Simulation summary

Calculations on the Ti_{Hf}–Fᵢ pair in baddeleyite-type hafnium oxide (charge -2, spin 1/2, about C1 symmetry) with r²SCAN on HSE06 geometries yield an integrated spin density summed over all F sites of 0.00 electrons, an integrated spin density summed over all Hf sites of 0.03 electrons, an integrated spin density summed over all O sites of 0.08 electrons and an integrated spin density summed over all Ti sites of 0.88 electrons. Calculations on the F_{O}–Li_{Ga} pair in β-gallium oxide (space group C2/m, monoclinic) (charge +1, spin 1, on the Ga site with 4 O at a mean 1.84 Å and the O site with 3 Ga at a mean 1.91 Å, about Cs symmetry) with DD-PBE0 on HSE06 geometries yield an integrated spin density summed over all F sites of 0.00 electrons, an integrated spin density summed over all Ga sites of -0.04 electrons, an integrated spin density summed over all Li sites of -0.01 electrons and an integrated spin density summed over all O sites of 2.04 electrons.